DFT results

Calculations on oxygen vacancy with incorporated hydrogen near the interface between amorphous Al2O3 and the amorphous In3GaZn2O8 beneath it (5.2 Å from interface 1 on the amorphous Al2O3 side) with HISS (remark: one site in one model; shallow levels aren't counted; the passivant doesn't stay bonded at the defect; includes a wider rearrangement of the stack) yield a stable defect charge from VBM to CBM of amorphous In3GaZn2O8 of 3 e. With DFT-HSE06, we obtain for near-interface oxygen vacancy in a-HfO2/a-In3GaZn2O8 (distance to interface 1 = 0.1 Å, in a-HfO2, nearest neighbors 2 × Hf, 1 × Zn) (remark: one site in one model; shallow levels aren't counted; a lower structure may be missing) a stable defect charge from VBM to CBM of amorphous In3GaZn2O8 of 2 e.